Computed values

* amorphous In-Ga-Zn oxide (In:Ga:Zn = 10:1:1), O atom (bonded to 2 In and 1 Ga; 2.84 Å from the defect) at an O vacancy holding one H (charge +1; as H on metal; the missing O was bonded to 2 In, 1 Ga and 1 Zn; nearest metals In at 2.1 Å, Zn at 2.2 Å, In at 2.2 Å, Ga at 2.4 Å and In at 3.6 Å): r²SCAN (remark: not checked against measurements; a learned potential made the glass; without the cell's charged background, about 0.2 eV higher per unit of positive charge; with the core hole its sign may differ) initial-state O 1s core-level binding energy shift relative to the O average in the defect-free film 0.07 eV, initial-state chemical shift of the O 1s XPS binding energy from the same atom's defect-free value 0.08 eV
* InGaZnO<sub>4</sub> (amorphous, quench rate = 270 K/ps), O atom (bonded to 1 In and 2 Ga; 2.52 Å from the defect) at an O vacancy holding one H (charge +1; as H on metal; the missing O was bonded to 2 In and 2 Zn; nearest metals Zn at 1.8 Å, Zn at 1.8 Å, In at 2.6 Å, In at 2.7 Å and Ga at 2.8 Å): r²SCAN (remark: not checked against measurements; a learned potential made the glass; without the cell's charged background, about 0.2 eV higher per unit of positive charge; with the core hole its sign may differ) initial-state O 1s core-level binding energy shift relative to the O average in the defect-free film 0.08 eV, initial-state chemical shift of the O 1s XPS binding energy from the same atom's defect-free value 0.05 eV
* amorphous multicomponent oxide with In, Ga and Zn cations in a mole ratio of 2:1:2, O atom (bonded to 2 Ga and 1 Zn; 3.71 Å from the defect) at an O vacancy holding one H (charge -1; as H on metal; the missing O was bonded to 1 In, 1 Ga and 1 Zn; nearest metals Ga at 1.9 Å, Zn at 1.9 Å, In at 2.2 Å, In at 3.5 Å and Ga at 3.5 Å): r²SCAN (remark: not checked against measurements; a learned potential made the glass; it may ionize in a larger cell; metals trap two of the electrons, and in HSE06 such forms are almost never as stable as charge +1; without the cell's charged background, about 0.2 eV higher per unit of positive charge; with the core hole its sign may differ) initial-state O 1s core-level binding energy shift relative to the O average in the defect-free film 0.18 eV, initial-state chemical shift of the O 1s XPS binding energy from the same atom's defect-free value 0.00 eV
* amorphous multicomponent oxide with In, Ga and Zn cations in a mole ratio of 4:2:3, O atom (bonded to 1 In, 1 Ga and 1 Zn; 2.84 Å from the defect) at interstitial H (charge -1; as H on metal; nearest metals Ga at 1.6 Å, Zn at 2.0 Å, In at 2.7 Å, Zn at 3.0 Å and Zn at 3.3 Å): r²SCAN (remark: not checked against measurements; a learned potential made the glass; usually not the lowest form at this charge; without the cell's charged background, about 0.2 eV higher per unit of positive charge; with the core hole its sign may differ) initial-state O 1s core-level binding energy shift relative to the O average in the defect-free film -0.06 eV, initial-state chemical shift of the O 1s XPS binding energy from the same atom's defect-free value -0.21 eV
* amorphous ternary oxide containing indium and gallium in a mole ratio of 1 to 1, O atom (bonded to 2 In and 2 Ga; 3.62 Å from the defect) at interstitial H (charge -1; as a hydroxyl; nearest metals Ga at 2.4 Å, Ga at 2.4 Å, Ga at 2.6 Å, In at 2.9 Å and In at 3.1 Å): r²SCAN (remark: not checked against measurements; a learned potential made the glass; it may ionize in a larger cell; metals trap two of the electrons, and in HSE06 such forms are almost never as stable as charge +1; includes a lasting rearrangement of the glass; without the cell's charged background, about 0.2 eV higher per unit of positive charge; with the core hole its sign may differ) initial-state O 1s core-level binding energy shift relative to the O average in the defect-free film 0.35 eV, initial-state chemical shift of the O 1s XPS binding energy from the same atom's defect-free value -0.20 eV
* amorphous multicomponent oxide with In, Ga and Zn cations in a mole ratio of 1:2:1, O atom (bonded to 2 In and 2 Zn; 3.10 Å from the defect) at an O vacancy holding one H (charge -1; as H on metal; the missing O was bonded to 1 In, 1 Ga and 1 Zn; nearest metals In at 2.0 Å, Zn at 2.1 Å, Ga at 2.6 Å, Ga at 3.2 Å and Zn at 3.5 Å): r²SCAN (remark: not checked against measurements; a learned potential made the glass; metals trap two of the electrons, and in HSE06 such forms are almost never as stable as charge +1; includes a lasting rearrangement of the glass; without the cell's charged background, about 0.2 eV higher per unit of positive charge; with the core hole its sign may differ) initial-state O 1s core-level binding energy shift relative to the O average in the defect-free film 0.07 eV, initial-state chemical shift of the O 1s XPS binding energy from the same atom's defect-free value 0.01 eV
* amorphous Ga<sub>2</sub>O<sub>3</sub>, O atom (of a hydroxyl; neighbours Ga at 1.89 Å (which has 4 O), Ga at 1.95 Å (5 O); H at 0.974 Å; 0.97 Å from the defect) at interstitial H (charge -1; as a hydroxyl; nearest metals Ga at 2.5 Å, Ga at 2.5 Å, Ga at 2.6 Å, Ga at 2.7 Å and Ga at 2.7 Å): r²SCAN (remark: not checked against measurements; a learned potential made the glass; metals trap two of the electrons, and in HSE06 such forms are almost never as stable as charge +1; includes a lasting rearrangement of the glass; without the cell's charged background, about 0.2 eV higher per unit of positive charge; with the core hole its sign may differ) initial-state O 1s core-level binding energy shift relative to the O average in the defect-free film 1.30 eV, initial-state chemical shift of the O 1s XPS binding energy from the same atom's defect-free value 1.02 eV
* amorphous multicomponent oxide with In, Ga and Zn cations in a mole ratio of 4:1:1, O atom (bonded to 3 In and 1 Ga; 3.60 Å from the defect) at an O vacancy (charge +2; the missing O was bonded to 3 In and 1 Zn; nearest metals Zn at 2.1 Å, In at 2.4 Å, In at 2.7 Å, In at 2.8 Å and Ga at 3.2 Å): r²SCAN (remark: not checked against measurements; a learned potential made the glass; includes a lasting rearrangement of the glass; without the cell's charged background, about 0.2 eV higher per unit of positive charge; with the core hole its sign may differ) initial-state O 1s core-level binding energy shift relative to the O average in the defect-free film 0.13 eV, initial-state chemical shift of the O 1s XPS binding energy from the same atom's defect-free value -0.07 eV
* amorphous multicomponent oxide with In, Ga and Zn cations in a mole ratio of 5:1:6, O atom (bonded to 2 In and 2 Zn; to 3 In and 1 Zn without the defect; 2.24 Å from the defect) at an O vacancy (charge +2; the missing O was bonded to 2 In and 2 Zn; nearest metals Zn at 2.0 Å, Zn at 2.4 Å, In at 2.4 Å, In at 2.7 Å and Zn at 3.0 Å): r²SCAN (remark: not checked against measurements; a learned potential made the glass; without the cell's charged background, about 0.2 eV higher per unit of positive charge; with the core hole its sign may differ) initial-state O 1s core-level binding energy shift relative to the O average in the defect-free film -0.11 eV, initial-state chemical shift of the O 1s XPS binding energy from the same atom's defect-free value 0.37 eV
* amorphous multicomponent oxide with In, Ga and Zn cations in a mole ratio of 2:3:1, O atom (neighbours Ga at 1.83 Å (which has 4 O), Zn at 1.93 Å (4 O), Zn at 2.02 Å (4 O), Zn at 2.19 Å (5 O)), defect-free, quenched sample 2: r²SCAN (remark: not checked against measurements; a learned potential made the glass) initial-state O 1s core-level binding energy shift relative to the O average in the defect-free film 0.57 eV
* amorphous multicomponent oxide with In, Ga and Zn cations in a mole ratio of 2:1:1, O atom (bonded to 2 In and 2 Zn; 3.80 Å from the defect) at an O vacancy (charge 0; the missing O was bonded to 4 In; nearest metals In at 1.7 Å, In at 1.9 Å, In at 2.4 Å, In at 2.7 Å and In at 3.6 Å): r²SCAN (remark: not checked against measurements; a learned potential made the glass; with the core hole its sign may differ) initial-state O 1s core-level binding energy shift relative to the O average in the defect-free film 0.23 eV, initial-state chemical shift of the O 1s XPS binding energy from the same atom's defect-free value 0.03 eV
* amorphous multicomponent oxide with In, Ga and Zn cations in a mole ratio of 1:1:4, O atom (bonded to 1 Ga and 3 Zn; 2.63 Å from the defect) at an O vacancy holding one H (charge -1; as H on metal; the missing O was bonded to 1 Ga and 3 Zn; nearest metals Ga at 1.7 Å, Zn at 2.0 Å, Zn at 2.5 Å, Zn at 2.6 Å and Zn at 3.3 Å): r²SCAN (remark: not checked against measurements; a learned potential made the glass; it may ionize in a larger cell; metals trap two of the electrons, and in HSE06 such forms are almost never as stable as charge +1; includes a lasting rearrangement of the glass; without the cell's charged background, about 0.2 eV higher per unit of positive charge; with the core hole its sign may differ) initial-state O 1s core-level binding energy shift relative to the O average in the defect-free film -0.11 eV, initial-state chemical shift of the O 1s XPS binding energy from the same atom's defect-free value 0.32 eV
* amorphous ternary oxide containing indium and zinc in a mole ratio of 1 to 1, O atom (bonded to 3 In and 1 Zn; 3.42 Å from the defect) at interstitial H (charge -1; as a hydroxyl; nearest metals Zn at 2.4 Å, Zn at 2.5 Å, In at 2.5 Å, In at 2.6 Å and In at 2.7 Å): r²SCAN (remark: not checked against measurements; a learned potential made the glass; it may ionize in a larger cell; metals trap two of the electrons, and in HSE06 such forms are almost never as stable as charge +1; includes a lasting rearrangement of the glass; without the cell's charged background, about 0.2 eV higher per unit of positive charge; with the core hole its sign may differ) initial-state O 1s core-level binding energy shift relative to the O average in the defect-free film -0.38 eV, initial-state chemical shift of the O 1s XPS binding energy from the same atom's defect-free value -0.97 eV
* amorphous multicomponent oxide with In, Ga and Zn cations in a mole ratio of 1:3:2, O atom (bonded to 1 In and 2 Ga; 3.39 Å from the defect) at an O vacancy (charge 0; the missing O was bonded to 3 Ga; nearest metals Ga at 1.4 Å, Ga at 1.7 Å, Ga at 1.9 Å, Zn at 3.5 Å and Zn at 3.5 Å): r²SCAN (remark: not checked against measurements; a learned potential made the glass; with the core hole its sign may differ) initial-state O 1s core-level binding energy shift relative to the O average in the defect-free film 0.29 eV, initial-state chemical shift of the O 1s XPS binding energy from the same atom's defect-free value 0.04 eV
* amorphous ternary oxide containing indium and gallium in a mole ratio of 2 to 1, O atom (bonded to 2 In and 2 Ga; 3.40 Å from the defect) at an O vacancy holding one H (charge +1; as H on metal; the missing O was bonded to 2 In and 1 Ga; nearest metals Ga at 1.9 Å, In at 2.0 Å, In at 2.1 Å, Ga at 3.4 Å and In at 3.6 Å): r²SCAN (remark: not checked against measurements; a learned potential made the glass; without the cell's charged background, about 0.2 eV higher per unit of positive charge; with the core hole its sign may differ) initial-state O 1s core-level binding energy shift relative to the O average in the defect-free film 0.11 eV, initial-state chemical shift of the O 1s XPS binding energy from the same atom's defect-free value -0.23 eV
* amorphous In2O3, O atom (bonded to 4 In; 3.38 Å from the defect) at an O vacancy holding two H (charge +2; as one H on metal and a hydroxyl; the missing O was bonded to 4 In; nearest metals In at 2.0 Å, In at 2.3 Å, In at 2.4 Å, In at 3.0 Å and In at 3.7 Å): r²SCAN (remark: not checked against measurements; a learned potential made the glass; without the cell's charged background, about 0.2 eV higher per unit of positive charge; with the core hole its sign may differ) initial-state O 1s core-level binding energy shift relative to the O average in the defect-free film 0.28 eV, initial-state chemical shift of the O 1s XPS binding energy from the same atom's defect-free value -0.01 eV
* amorphous multicomponent oxide with In, Ga and Zn cations in a mole ratio of 1:4:1, O atom (neighbours Ga at 1.83 Å (which has 4 O), Ga at 1.83 Å (4 O), Zn at 1.90 Å (4 O)), defect-free, quenched sample 1: r²SCAN (remark: not checked against measurements; a learned potential made the glass) initial-state O 1s core-level binding energy shift relative to the O average in the defect-free film 0.23 eV
* amorphous multicomponent oxide with In, Ga and Zn cations in a mole ratio of 1:1:2, O atom (bonded to 1 In, 1 Ga and 2 Zn; 3.07 Å from the defect) at interstitial H (charge +1; as a hydroxyl; nearest metals Ga at 2.4 Å, Zn at 2.6 Å, Zn at 2.8 Å, Ga at 2.8 Å and In at 3.0 Å): r²SCAN (remark: not checked against measurements; a learned potential made the glass; without the cell's charged background, about 0.2 eV higher per unit of positive charge; with the core hole its sign may differ) initial-state O 1s core-level binding energy shift relative to the O average in the defect-free film -0.19 eV, initial-state chemical shift of the O 1s XPS binding energy from the same atom's defect-free value 0.06 eV
* amorphous multicomponent oxide with In, Ga and Zn cations in a mole ratio of 5:1:3, O atom (bonded to 2 In and 2 Zn; 3.14 Å from the defect) at an O vacancy (charge +2; the missing O was bonded to 3 In and 1 Zn; nearest metals In at 2.3 Å, In at 2.7 Å, Zn at 2.7 Å, In at 2.8 Å and In at 3.4 Å): r²SCAN (remark: not checked against measurements; a learned potential made the glass; includes a lasting rearrangement of the glass; without the cell's charged background, about 0.2 eV higher per unit of positive charge; with the core hole its sign may differ) initial-state O 1s core-level binding energy shift relative to the O average in the defect-free film -0.06 eV, initial-state chemical shift of the O 1s XPS binding energy from the same atom's defect-free value 0.08 eV
* amorphous In-Zn oxide (In:Zn = 1:2), O atom (bonded to 4 In; 3.19 Å from the defect) at interstitial H (charge +1; as a hydroxyl; nearest metals Zn at 2.4 Å, Zn at 2.6 Å, Zn at 2.6 Å, In at 2.7 Å and Zn at 2.8 Å): r²SCAN (remark: not checked against measurements; a learned potential made the glass; without the cell's charged background, about 0.2 eV higher per unit of positive charge; with the core hole its sign may differ) initial-state O 1s core-level binding energy shift relative to the O average in the defect-free film 0.42 eV, initial-state chemical shift of the O 1s XPS binding energy from the same atom's defect-free value -0.01 eV
* amorphous ternary oxide containing indium and gallium in a mole ratio of 1 to 2, O atom (bonded to 2 In and 1 Ga; 3.27 Å from the defect) at interstitial H (charge +1; as a hydroxyl; nearest metals Ga at 2.5 Å, In at 2.6 Å, In at 2.6 Å, In at 2.9 Å and In at 2.9 Å): r²SCAN (remark: not checked against measurements; a learned potential made the glass; includes a lasting rearrangement of the glass; without the cell's charged background, about 0.2 eV higher per unit of positive charge; with the core hole its sign may differ) initial-state O 1s core-level binding energy shift relative to the O average in the defect-free film -0.40 eV, initial-state chemical shift of the O 1s XPS binding energy from the same atom's defect-free value -0.02 eV